{"formula": "Zn₃In₂S₆", "sg": "P3m1, No. 156", "case": "zinc-site aluminum (site 3 of 3), substitution level 1/9", "xc": "vdW-DF-cx", "remark": "doubtful: it includes the strain energy of another functional's geometry", "ΔE_sub [eV]": 0.47}
{"formula": "Ge₃C", "sg": "P6₃mc, No. 186", "case": "neutral germanium monovacancy (next to 1 C), periodic cell with 32 atoms", "xc": "r2SCAN", "remark": "doubtful", "near-Fermi-level density of states (DOS, window half-width ≈ 0.4 eV) [states/eV per atom]": 0.182}
{"formula": "TaAl₃", "case": "film, in (100) orientation,, t ≈ 8 Å, outermost Al atoms replaced with Pd", "xc": "PBE", "average nearest-neighbor distance [Å]": 2.653, "thickness between the outermost atoms [Å]": 5.740, "first-neighbor distance from a substitutional site to the film's host atoms [Å]": 2.611}
{"formula": "MoSi₂C₃", "sg": "P3m1, No. 156", "case": "neutral interstitial copper atom, periodic cell with 24 atoms", "xc": "optB86b-vdW", "near-Fermi-level density of states (DOS, window half-width ≈ 0.4 eV) [states/eV per atom]": 0.315}
{"formula": "Mg2Cd2ZnHgTe6", "sg": "C2", "xc": "r2SCAN", "heat of formation [eV per atom]": -0.66}
{"formula": "(010)-oriented C54 TiSi₂ surface", "sg": "Fddd, No. 70", "case": "t_film = 4.1 Å", "xc": "PBE", "near-Fermi-level density of states (DOS, window half-width ≈ 0.2 eV) [states/eV per atom]": 0.738}
{"formula": "SbI3Cl3F5", "sg": "P1", "xc": "PBEsol+D3", "remark": "doubtful", "electron band mass [mₑ]": 2.87}
{"formula": "(010)-oriented MgZnO₂ surface", "sg": "Cmmm, No. 65", "case": "t_film = 15.4 Å", "xc": "LDA", "surface energy σ [J/m²]": 3.48}
{"formula": "L12-ordered Au₃Cu", "case": "copper-site lithium, substitution level 1/8", "xc": "MACE-MPA-0 (machine-learned potential)", "ΔE_sub [eV]": -1.32}
{"formula": "Sb2Te3", "sg": "Pnma", "xc": "LDA", "remark": "doubtful: it includes the strain energy of another functional's geometry", "heat of formation [eV per atom]": -0.07, "experiment": "Sb2Te3 (rhombohedral, R-3m): formation enthalpy -56.5 kJ/mol (298 K)"}
{"formula": "Nb₂CN", "sg": "P3m1, No. 156", "xc": "vdW-DF-C09", "near-Fermi-level density of states (DOS, window half-width ≈ 0.2 eV) [states/eV per atom]": 0.697}
{"formula": "(100)-oriented WMoSi₄ surface", "sg": "C2/m, No. 12", "case": "t_film = 12.2 Å", "xc": "PBEsol", "work function [eV]": 4.49}
{"formula": "WMoN2", "sg": "P-6m2", "case": "(11-20) surface, 5.7 Å film", "xc": "PBEsol", "surface energy σ [J/m²]": 2.17}
{"formula": "HfTiSi2", "sg": "P21/m", "case": "(010) surface, 7.4 Å film", "xc": "SevenNet-0 (machine-learned potential)", "surface energy σ [J/m²]": 1.89}
{"formula": "WMoS₄", "sg": "P-3m1, No. 164", "case": "neutral sulfur antisite on the molybdenum site, pure-element reservoirs, 48-atom supercell", "xc": "PBE+D3(BJ)", "E_form [eV]": 5.89}
{"formula": "(010)-oriented Ni₂GeSi surface", "sg": "Pmc2₁, No. 26", "case": "t_film = 11.3 Å", "xc": "PBEsol", "work function [eV]": 4.45}
{"formula": "K₃TaNbSbO₉", "sg": "Amm2, No. 38", "xc": "PBE", "remark": "doubtful: it includes the strain energy of another functional's geometry", "enthalpy of mixing ΔH_mix from the Cmmm end members K₃TaNb₂O₉ and K₃TaSb₂O₉ [meV atom⁻¹]": -14.21}
{"formula": "Ba₂SnO₄", "case": "film, in (001) orientation,, t ≈ 13 Å, outermost Ba atoms replaced with Sr", "xc": "HSE06@PBE", "ionization potential [eV]": 5.81}
{"formula": "(100)-oriented BaAl₄ surface", "sg": "I4/mmm, No. 139", "case": "t_film = 9.0 Å", "xc": "PBEsol", "average nearest-neighbor distance [Å]": 2.835, "vertical distance between the film's topmost and bottommost nuclei [Å]": 7.016, "shortest interatomic distance [Å]": 2.647}
{"formula": "SrAgCuSi", "sg": "R3m", "xc": "PBEsol", "computed band gap [eV]": 0.00}
{"formula": "GaSb", "case": "(11-20) film, about 8 Å thick, with P for the outermost Sb", "xc": "LDA", "ionization potential [eV]": 5.44}
{"formula": "(101)-oriented Cu₂TlS₂ surface", "sg": "I4/mmm, No. 139", "case": "t_film = 3.6 Å", "xc": "PBEsol", "average nearest-neighbor distance [Å]": 2.348, "vertical distance between the film's topmost and bottommost nuclei [Å]": 2.320, "shortest interatomic distance [Å]": 2.165}
{"formula": "(10-10)-oriented Cu₂InAlO₄ surface", "sg": "P-3m1, No. 164", "case": "t_film = 10.6 Å", "xc": "r2SCAN+D3(BJ)-ATM", "computed band gap [eV]": 0.66}
{"formula": "Rb₂SrZnF₆", "sg": "P4/mmm, No. 123", "xc": "PET-MAD-S 1.6 (machine-learned potential)", "cell volume per atom [Å3/atom]": 17.6}
{"formula": "(10-10)-oriented 6H-ZnS surface", "case": "t_film = 7.5 Å", "xc": "LDA", "surface energy σ [J/m²]": 1.01}
{"formula": "ScSbSeTe₂", "sg": "R3m, No. 160", "case": "two-dimensional crystal, layer count 1", "xc": "LDA", "computed minimum vertical band gap [eV]": 0.914}
{"formula": "Nb₂W₂MoS₁₀", "sg": "Cm, No. 8", "xc": "r2SCAN+D3(BJ)", "cell volume per atom [Å3/atom]": 18.3}
{"formula": "(100)-oriented rutile-type SiO₂ surface", "case": "t_film = 10.5 Å", "xc": "AM05", "ionization potential [eV]": 8.50, "experiment": "SiO2 (amorphous): ionisation energy 9.4 eV"}
{"formula": "Nb₈C₃N₃", "sg": "C222, No. 21", "xc": "PBEsol", "remark": "doubtful: it includes the strain energy of another functional's geometry", "heat of formation [eV per atom]": -0.89}
{"formula": "(100)-oriented Z-phase NbCrN surface", "case": "t_film = 4.5 Å", "xc": "LDA", "remark": "doubtful", "near-Fermi-level density of states (DOS, window half-width ≈ 0.2 eV) [states/eV per atom]": 0.866}
{"formula": "(0001)-oriented CoAlO₃ surface", "sg": "R-3, No. 148", "case": "t_film = 12.9 Å", "xc": "PBEsol", "ionization potential [eV]": 5.86}
{"formula": "Zr₂InC MAX phase", "sg": "P6₃/mmc, No. 194", "case": "neutral carbon interstitial, periodic cell with 32 atoms", "xc": "PBEsol", "near-Fermi-level density of states (DOS, window half-width ≈ 0.4 eV) [states/eV per atom]": 0.403}